DFT results

crystal & space group & method & result \\
\hline
Si$_8$Ge$_3$C$_3$Sn$_2$ & P3m1 & DFT (r2SCAN) & average DOS within approximately ±0.4 eV of the Fermi level 0.163 states/eV per atom \\
Hf3ZrO4S2Te2 & P1 & DFT-PBE & average electron effective mass 0.73 m_0 \\